Computed values

crystal, system, method, remark, ⁶⁷Zn Fermi contact coupling constant [MHz], principal ⁶⁷Zn hyperfine coupling constant of smallest magnitude [MHz], ⁶⁷Zn hyperfine principal value (intermediate in magnitude) [MHz], largest-magnitude principal value of the ⁶⁷Zn hyperfine tensor [MHz]
amorphous InGaZnO4 (cooled at 270 K/ps), "Zn atom (neighbours O at 1.93, 1.97 and 1.98 Å; nearest metal Ga at 2.93 Å; 1.94 Å from the defect) at an O vacancy (charge +1; the missing O was bonded to 1 In and 2 Zn; nearest metals Zn at 1.9 Å, Zn at 2.0 Å, In at 2.7 Å, Ga at 3.6 Å and Zn at 3.6 Å)", HSE06 on r2SCAN geometries, not checked against measurements; a learned potential made the glass; the isotropic part lacks core polarization; this form is never the stable one in HSE06, 257, 248, 249, 273